Within DFT (LDA), ordered LiBr0.5Cl0.5 [P4/mmm] is found to have a transverse speed of sound in a polycrystal of 2.767 km/s and an elastic Debye temperature of 353.6 K. AlYLa2O6 [P2_1] was studied in SevenNet-0 (machine-learned potential), where its transverse speed of sound in a polycrystal equals 2.987 km/s and its elastic Debye temperature equals 400.7 K. Li2LuBiS4 [C2/m] was studied in DFT-PBEsol, where its transverse speed of sound in a polycrystal equals 2.379 km/s and its elastic Debye temperature equals 290.1 K. Within PET-OMat-S (machine-learned potential), SrBaC4N4S4 [C2] is found to have a transverse speed of sound in a polycrystal of 2.101 km/s and an elastic Debye temperature of 250.0 K. ordered Be5Hf0.5Zr0.5 [P6/mmm] was studied in DFT-PBE, where its transverse speed of sound in a polycrystal equals 4.931 km/s and its elastic Debye temperature equals 741.8 K. Within SevenNet-0 (machine-learned potential), BiNb6Sb [Pm-3] is found to have a transverse speed of sound in a polycrystal of 2.321 km/s and an elastic Debye temperature of 290.2 K. ordered LiBr0.75Cl0.25 [Pm-3m] was studied in DFT-r2SCAN, where its transverse speed of sound in a polycrystal equals 2.513 km/s and its elastic Debye temperature equals 306.2 K. TiAlO3 [R3c] was studied in MACE-MPA-0 (machine-learned potential), where its transverse speed of sound in a polycrystal equals 4.375 km/s and its elastic Debye temperature equals 685.8 K. Within GFN1-xTB (tight binding), HfGeSi4N8 [Pm] is found to have a transverse speed of sound in a polycrystal of 2.643 km/s and an elastic Debye temperature of 386.0 K. WMoZn6N8 [Pm] was studied in SevenNet-l3i5 (machine-learned potential), where its transverse speed of sound in a polycrystal equals 2.468 km/s and its elastic Debye temperature equals 355.6 K. Within PET-OMAD-S (machine-learned potential), Sn4Au4Sc3Lu [P-43m] is found to have a transverse speed of sound in a polycrystal of 2.075 km/s and an elastic Debye temperature of 244.9 K. SnGeCSi5 [Amm2] was studied in PET-OMat-S (machine-learned potential), where its transverse speed of sound in a polycrystal equals 2.717 km/s and its elastic Debye temperature equals 343.4 K. TiSiO4 [Cmmm] was studied in DFT-PBE, where its transverse speed of sound in a polycrystal equals 5.911 km/s and its elastic Debye temperature equals 928.5 K. Within PET-MAD-S 1.6 (machine-learned potential), Ba4H3FCl4 [I-42m] is found to have a transverse speed of sound in a polycrystal of 2.139 km/s and an elastic Debye temperature of 248.4 K. ordered Hf0.75Zr0.25N [Pm-3m] was studied in DFT-r2SCAN, where its transverse speed of sound in a polycrystal equals 3.690 km/s and its elastic Debye temperature equals 538.7 K. Zn2Cd2TeSe2S [P2] was studied in PET-OMAD-S (machine-learned potential), where its transverse speed of sound in a polycrystal equals 1.909 km/s and its elastic Debye temperature equals 216.3 K. ordered Si0.375Ge0.625 [P-43m] was studied in DFT-r2SCAN, where its transverse speed of sound in a polycrystal equals 3.800 km/s and its elastic Debye temperature equals 447.5 K. ordered PdAs1.5P0.5 [P1] was studied in PET-OMat-S (machine-learned potential), where its transverse speed of sound in a polycrystal equals 2.340 km/s and its elastic Debye temperature equals 288.0 K. Ni3Co3Pt2 [C2/m] was studied in EAM (force field), where its transverse speed of sound in a polycrystal equals 2.182 km/s and its elastic Debye temperature equals 322.1 K. In12P6BiSb4As [Cm] was studied in MACE-MPA-0 (machine-learned potential), where its transverse speed of sound in a polycrystal equals 1.826 km/s and its elastic Debye temperature equals 194.6 K. ordered AlP0.75As0.25 [Amm2] was studied in MACE-MPA-0 (machine-learned potential), where its transverse speed of sound in a polycrystal equals 3.969 km/s and its elastic Debye temperature equals 476.7 K. Sc2AsPO8 [I-4m2] was studied in SevenNet-l3i5+D3(BJ) (machine-learned potential), where its transverse speed of sound in a polycrystal equals 4.266 km/s and its elastic Debye temperature equals 634.2 K. AlLiSiGeO6 [C2] was studied in SevenNet-0 (machine-learned potential), where its transverse speed of sound in a polycrystal equals 4.050 km/s and its elastic Debye temperature equals 613.0 K. Within DFT (LDA), ordered ScAs0.25P0.75 [Pm-3m] is found to have a transverse speed of sound in a polycrystal of 4.144 km/s and an elastic Debye temperature of 521.4 K. HgZnCd2Mg2O6 [Cm] was studied in SevenNet-0+D3(BJ) (machine-learned potential), where its transverse speed of sound in a polycrystal equals 1.998 km/s and its elastic Debye temperature equals 276.9 K. Within MACE-MPA-0 (machine-learned potential), In2ScGaO6 [R3] is found to have a transverse speed of sound in a polycrystal of 3.404 km/s and an elastic Debye temperature of 494.9 K. Cd5ZnMg2O8 [Cm] was studied in MACE-MPA-0 (machine-learned potential), where its transverse speed of sound in a polycrystal equals 2.179 km/s and its elastic Debye temperature equals 296.4 K. Y2TaNbO8 [C2] was studied in MACE-MPA-0 (machine-learned potential), where its transverse speed of sound in a polycrystal equals 3.156 km/s and its elastic Debye temperature equals 449.6 K. Within PET-MAD-S 1.6 (machine-learned potential), W3Zr2HfN6 [P3] is found to have a transverse speed of sound in a polycrystal of 3.633 km/s and an elastic Debye temperature of 530.3 K. Co2IrPtNi4Si8 [Pm] was studied in PET-OMat-S (machine-learned potential), where its transverse speed of sound in a polycrystal equals 3.111 km/s and its elastic Debye temperature equals 442.5 K. Within MACE-MPA-0+D3(BJ) (machine-learned potential), GaIn3As3P [Amm2] is found to have a transverse speed of sound in a polycrystal of 2.110 km/s and an elastic Debye temperature of 236.1 K. Within DFT-PBEsol, GaIn3P2As2 [Pm] is found to have a transverse speed of sound in a polycrystal of 2.457 km/s and an elastic Debye temperature of 278.0 K.